Simulation summary

Compound; Symmetry; System; Method; Remark; Result
glassy InGaZnO4; -; "Ga atom (neighbours O at 1.87, 1.87 and 1.90 Å; H at 1.77 Å; nearest metal Zn at 2.90 Å; 1.74 Å from the defect) at an O vacancy holding one H (charge 0; as H on metal; the missing O was bonded to 3 In and 1 Ga; nearest metals Ga at 1.7 Å, In at 2.0 Å, In at 2.3 Å, In at 2.5 Å and Ga at 3.4 Å)"; LAK on r2SCAN geometries; "not checked against measurements; a learned potential made the glass; the isotropic part lacks core polarization; this form is never the stable one in HSE06"; "Fermi contact term of the ⁶⁹Ga nucleus 608 MHz; smallest-magnitude principal value of the ⁶⁹Ga hyperfine tensor 562 MHz; intermediate-magnitude principal component of the gallium-69 hyperfine interaction 566 MHz; largest-magnitude principal value of the ⁶⁹Ga hyperfine tensor 696 MHz"
α-quartz SiO2; P3221; C on Si's site, net spin 1 μB at charge +1 and 0 μB at charge 0; HSE06 + one-dimensional multiphonon theory; "one vibration describes it poorly; from an extrapolated curve; near or past the s-wave limit, so it only shows fast capture; such values missed their lab check badly, and real capture can be far faster"; "direct MPE hole capture cross section at 300 K (initial charge 0) 1.8e-22 cm²; direct MPE hole capture cross section at 450 K (initial charge 0) 4.4e-20 cm²; C_p (300 K, direct multiphonon capture, defect charge q = 0 before capture) 1e-15 cm³/s; E_a of the hole-capture cross-section σ_p(T) around 300 K (initial charge state q = 0) 0.41 eV"